Calculated properties

a-Si$_3$N$_4$ with 4.3 NH$_2$/nm² and 4.3 NH/nm², reaction [C8H17O3P]H* + MoCl5 → [C8H17O3P]MoCl4* + HCl at a full inhibitor layer of octylphosphonic acid (bound by OctPO3H2 + NH2* → PC8H18O3* + NH3; 4.3 per nm²), A = 1.16 nm² per cell
functional: r2SCAN+rVV10
remark: not checked against measurements; a chelated product may be lower; its edge-sharing tetrahedra may be unusually reactive; one patch of a glass that a learned potential made; the slab has a lower form
reaction energy (from the separated reactants to the separated products): 2.00 eV

amorphous SiO2 with 4.1 OH per nm², carrying the product of O-H* + RuCpEt(CO)2 → O-Ru(C5H5)(CO)2* + C2H6, H2 adsorbed, 1.45 nm² supercell, gas pressure 10 Pa
functional: transition-state theory on HSE06-D3(BJ)//r2SCAN+rVV10
remark: not checked against measurements; one patch of a glass that a learned potential made; the precursor's own reaction is doubtful; the slab has a lower form
log10 of the equilibrium fractional coverage by the intact molecule, ignoring reactions (250 °C): -7.9